Task: estimate the r²SCAN with independent particles and HSE06's gap, where absorption reaches 1 per μm result for Li4Sr3Ti2N6 (space group C2/m) (remark: by direct transitions alone, 0.24 eV above the indirect gap).
Answer: photon energy at α = 1 × 10⁴ cm⁻¹ 2.81 eV

Task: estimate the r²SCAN with independent particles and r²SCAN's gap, where absorption reaches 1 per μm result for Al1 Ga1 Sb2 (space group P3m1, trigonal) (gap: own, wavelength: 589, thickness: 500).
Answer: photon energy at α = 1 × 10⁴ cm⁻¹ 0.77 eV